Computed values

## GeTe (space group P3m1)
r2SCAN+rVV10 results
density of states within about 0.2 eV of the Fermi level: 0.113 states/eV per atom

## NbVCo2 (space group P4/mmm, #123), (110)-oriented surface, film thickness 3.9 Å
PET-OMat-S (machine-learned potential) results
surface energy: 2.2 J/m2

## Cs2CaF4 (space group I4/mmm, #139), (001)-oriented surface, film thickness 14.7 Å
r2SCAN+SOC results
remark: doubtful
computed smallest direct gap: 6.200 eV

## Ga2AlP3 (space group Cc, #9), neutral point defect Al_Ga (site 1 of 2), 48-atom supercell, elemental reference states
SevenNet-0 (machine-learned potential) results
formation energy: -0.5 eV

## Au3InGaSn (space group P21/m), neutral Au vacancy (next to 3 Au, 3 Ga, 3 In and 1 Sn), 24-atom cell, from the pure elements
OFR2 results
remark: doubtful: it includes the strain energy of another functional's geometry
formation energy: 1.0 eV

## Ta3Nb2TiC6 (space group P1, #1)
DFT-PBEsol results
remark: doubtful: it relaxed to a cell whose proportions differ from the given one's by over 8%
density of states within about 0.4 eV of the Fermi level: 0.327 states/eV per atom

## Hf3TiS2Se6 (space group C2, #5), atomically thin sheet, 1L
HSE06+D3 results
electron affinity: 5.1 eV

## PtPd4Bi (space group C2/m, #12)
DFT-PBEsol results
density of states within about 0.4 eV of the Fermi level: 0.782 states/eV per atom

## MgPtAs (space group F-43m, #216), (110)-oriented surface, film thickness 6.4 Å
hybrid DFT (HSE06) results
remark: doubtful: it includes the strain energy of another functional's geometry
surface energy: 1.0 J/m2

## Rb2CuTaS4 (space group Fddd), neutral Ta-on-Cu antisite, 32-atom cell, from the pure elements
DFT (LDA) results
remark: doubtful: it includes the strain energy of another functional's geometry
formation energy: 0.6 eV

## LaZn4Ga2 (space group P2/m, #10)
DFT (r2SCAN) results
volume: 18 Å³/atom

## Y2Sc2CSb2 (space group I4/mmm)
r2SCAN+rVV10+SOC results
density of states within about 0.2 eV of the Fermi level: 0.892 states/eV per atom

## Sc2HfGa, (110) film, about 9 Å thick (on the ordered crystal's own axes)
DFT-PBEsol results
work function: 3.7 eV

## PdAu3Al (space group C2/m), neutral Au interstitial, 30-atom cell
DFT (r2SCAN) results
remark: doubtful: the result may have an error that comes from the set-up or the analysis
largest shift of a host atom: 2.203 Å

## In3Se4 (space group C2/m), (110) surface, 11.4 Å film
HSE03 results
remark: doubtful: it includes the strain energy of another functional's geometry
surface energy: 0.2 J/m2

## TaNb2VN4 (space group P3m1, #156), (11-20)-oriented surface, film thickness 5.8 Å
optPBE-vdW results
computed band gap: 0.0 eV

## thortveitite (scandium disilicate) (space group C2/m, #12), point defect Mn_Si, 1/6 substitution
N12 results
computed widest gap near the Fermi level: 0.881 eV
computed gap between filled and empty levels: 0.881 eV

## CrRh (space group Cmmm, #65)
MACE-MPA-0 (machine-learned potential) results
formation energy: -0.1 eV/atom

## dicalcium manganate, (010) thin film, slab thickness of about 14 Å, indexed in the ordered cell, Ca atoms nearest the surface replaced with Mg
HSEsol results
ionization energy: 7.2 eV

## V2S (space group P4/nmm), sheet, 1 layer
DFT (LDA) results
density of states within about 0.2 eV of the Fermi level: 0.846 states/eV per atom

## AlSeO4F (space group P-1, #2), neutral point defect V_F, 28-atom simulation cell
optPBE-vdW results
remark: doubtful: the cell, or its vacuum, may be too small for this result
computed widest gap near the Fermi level: 1.361 eV
computed gap between filled and empty levels: 0.418 eV

## La2Au4Al3Si (space group P-4m2, #115), point defect Pt_Au (site 1 of 3), 1/16 substitution
PET-OMat-S (machine-learned potential) results
substitution energy: -0.7 eV

## Ni2CuAl5 (space group R3m, #160)
r2SCAN+rVV10 results
volume: 14 Å³/atom

## chalcopyrite silver aluminum telluride, point defect Cr_Al, 1/10 substitution
PBEsol+DMFT results
largest lasting moment of a d shell in the paramagnet: 3.911 μB
largest instantaneous moment of a d shell: 4.063 μB